Simulation summary

r²SCAN run on Li2YGe2 [I4/mmm] finished: D_calc = 4.42 g cm⁻³, E_hull (compound itself excluded from the hull) = -4 meV per atom, cohesion energy = 3.66 eV per atom, total DOS at the Fermi energy = 0.21 per eV per atom
r²SCAN+rVV10 run on CaBi2Se4 [R-3m] finished: D_calc = 6.48 g cm⁻³, E_hull (compound itself excluded from the hull) = 18 meV per atom, cohesion energy = 3.54 eV per atom
r²SCAN+U run on Ni7Ga2O10 [P21/m] finished: D_calc = 6.52 g cm⁻³, E_hull (compound itself excluded from the hull) = 26 meV per atom
r²SCAN run on triclinic KCa₂Ta₃O₁₀ [P1̄, No. 2], spin-paired calculation finished: D_calc = 6.16 g cm⁻³, cohesion energy = 6.77 eV per atom
r²SCAN run on tetragonal MgCd₂ZnSe₄ [I4̄, No. 82] finished: D_calc = 4.93 g cm⁻³, E_hull (compound itself excluded from the hull) = 8 meV per atom, cohesion energy = 2.88 eV per atom
r²SCAN run on HfZrCu2Sn8Sb4 [I4/mmm] finished: D_calc = 7.71 g cm⁻³, cohesion energy = 3.50 eV per atom, total DOS at the Fermi energy = 0.497 per eV per atom
r²SCAN run on tetragonal ordered Hf₀.₅Zr₀.₅O₂ [P4̄m2, No. 115] finished: D_calc = 8.28 g cm⁻³, E_hull (compound itself excluded from the hull) = 39 meV per atom, cohesion energy = 7.65 eV per atom
r²SCAN run on orthorhombic AgAl(CO₃)(OH)₂ [Imma, No. 74] finished: D_calc = 3.77 g cm⁻³, cohesion energy = 4.92 eV per atom
r²SCAN run on cubic MnCo [Pm3̄m, No. 221] finished: D_calc = 8.25 g cm⁻³, E_hull (compound itself excluded from the hull) = 70 meV per atom, cohesion energy = 4.08 eV per atom, total DOS at the Fermi energy = 0.74 per eV per atom
r²SCAN run on 2H-YCuO₂ [P6₃/mmc, No. 194] finished: D_calc = 5.00 g cm⁻³, E_hull (compound itself excluded from the hull) = 20 meV per atom, cohesion energy = 6.01 eV per atom
r²SCAN run on monoclinic Ca₂TiGeO₆ [P2₁/c, No. 14] finished: D_calc = 4.59 g cm⁻³, E_hull (compound itself excluded from the hull) = 13 meV per atom, cohesion energy = 5.96 eV per atom
r²SCAN run on monoclinic Ca₂MoRe₂O₁₂ [C2/c, No. 15] finished: D_calc = 5.07 g cm⁻³, E_hull (compound itself excluded from the hull) = 25 meV per atom, cohesion energy = 5.82 eV per atom
r²SCAN run on hexagonal SmPd₂Al₃ [P6/mmm, No. 191] finished: D_calc = 6.91 g cm⁻³, E_hull (compound itself excluded from the hull) = -50 meV per atom, total DOS at the Fermi energy = 0.40 per eV per atom
r²SCAN run on Ta5Nb4Cd3P6S6 [P-62m] finished: D_calc = 7.58 g cm⁻³, cohesion energy = 5.46 eV per atom, total DOS at the Fermi energy = 0.203 per eV per atom
r²SCAN run on cubic CuZr₄Se₄S₄ [F4̄3m, No. 216] finished: D_calc = 4.92 g cm⁻³, E_hull (compound itself excluded from the hull) = 12 meV per atom, cohesion energy = 5.29 eV per atom, total DOS at the Fermi energy = 0.27 per eV per atom
r²SCAN run on tetragonal ordered Ga₀.₅Al₀.₅Sb [I4̄2d, No. 122] finished: D_calc = 4.84 g cm⁻³, E_hull (compound itself excluded from the hull) = 3 meV per atom, cohesion energy = 3.13 eV per atom
r²SCAN run on trigonal KNa₁₃Ra₇Ba₁₄Hg₇As₁₄S₁₄ [P3, No. 143] finished: D_calc = 4.94 g cm⁻³, E_hull (compound itself excluded from the hull) = 26 meV per atom, cohesion energy = 3.34 eV per atom
r²SCAN run on monoclinic Y₇Cu₁₆Sc₈GaTe₃₂ [Cm, No. 8] finished: D_calc = 5.82 g cm⁻³, E_hull (compound itself excluded from the hull) = 47 meV per atom, cohesion energy = 4.02 eV per atom
r²SCAN run on cubic MgNi₄In [F4̄3m, No. 216] finished: D_calc = 7.89 g cm⁻³, E_hull (compound itself excluded from the hull) = 25 meV per atom, cohesion energy = 3.92 eV per atom, total DOS at the Fermi energy = 0.89 per eV per atom
r²SCANh run on orthorhombic Ti₁₅TeO₃₂ [Fmm2, No. 42] finished: D_calc = 4.47 g cm⁻³, E_hull (compound itself excluded from the hull) = 43 meV per atom
r²SCAN run on triclinic K₃AgMg₄(PO₄)₄·4H₂O [P1, No. 1] finished: D_calc = 2.97 g cm⁻³, E_hull (compound itself excluded from the hull) = 4 meV per atom, cohesion energy = 4.67 eV per atom
optB86b-vdW run on Ga6SbIO14F2 [P1] finished: D_calc = 6.08 g cm⁻³, E_hull (compound itself excluded from the hull) = 28 meV per atom
r²SCAN run on orthorhombic K₂CuVS₄ [Fddd, No. 70] finished: D_calc = 2.68 g cm⁻³, E_hull (compound itself excluded from the hull) = 17 meV per atom, cohesion energy = 3.94 eV per atom
r²SCAN run on trigonal HgSi₇(P₂O₇)₈ [P3̄, No. 147] finished: D_calc = 3.16 g cm⁻³, E_hull (compound itself excluded from the hull) = 48 meV per atom, cohesion energy = 5.42 eV per atom
r²SCAN run on rhombohedral SnSb₂Te₄ [R3̄m, No. 166] finished: D_calc = 6.15 g cm⁻³, E_hull (compound itself excluded from the hull) = 1 meV per atom, cohesion energy = 2.66 eV per atom; vs measured: density = 6.493 g/cm³ (trigonal, calculated from lattice parameters)
r²SCAN run on monoclinic LiAgScInO₄ [P2₁/m, No. 11] finished: D_calc = 5.69 g cm⁻³, E_hull (compound itself excluded from the hull) = 54 meV per atom, cohesion energy = 4.97 eV per atom
r²SCAN run on K12BaY13SbS25 [R3] finished: D_calc = 3.26 g cm⁻³, E_hull (compound itself excluded from the hull) = 21 meV per atom, cohesion energy = 4.88 eV per atom
r²SCAN+rVV10 run on Na2Pd2In [P-3m1] finished: D_calc = 5.76 g cm⁻³, E_hull (compound itself excluded from the hull) = 64 meV per atom, cohesion energy = 3.04 eV per atom, total DOS at the Fermi energy = 0.33 per eV per atom
r²SCAN+rVV10 run on tetragonal MgCd₂BeTe₄ [I4̄, No. 82] finished: D_calc = 5.19 g cm⁻³, E_hull (compound itself excluded from the hull) = 20 meV per atom, cohesion energy = 2.91 eV per atom
r²SCAN run on Ir3O7 [P-1] finished: D_calc = 10.48 g cm⁻³, E_hull (compound itself excluded from the hull) = 78 meV per atom, cohesion energy = 4.90 eV per atom, total DOS at the Fermi energy = 0.44 per eV per atom
r²SCAN run on tetragonal EuGa₁₄SiAs₁₆ [I4̄2m, No. 121] finished: D_calc = 5.19 g cm⁻³, E_hull (compound itself excluded from the hull) = 79 meV per atom, cohesion energy = 3.31 eV per atom
r²SCAN run on orthorhombic Y₅Ni₁₀Ir₂ [Imm2, No. 44] finished: D_calc = 8.68 g cm⁻³, E_hull (compound itself excluded from the hull) = 45 meV per atom, cohesion energy = 5.20 eV per atom, total DOS at the Fermi energy = 0.87 per eV per atom